Simulation summary

When an O atom (bonded to 2 In and 1 Zn; 2.82 Å from the defect) at interstitial H (charge +1; as a hydroxyl; nearest metals Ga at 2.5 Å, Zn at 2.7 Å, In at 2.9 Å, Ga at 3.0 Å and In at 3.0 Å) in low-density non-crystalline InGaZnO4 (mass density 5.24 g/cm³) is calculated with LAK on r²SCAN geometries (remark: such values missed their lab check; a learned potential made the glass), the quadrupole coupling C_Q of ¹⁷O is 4.48 MHz.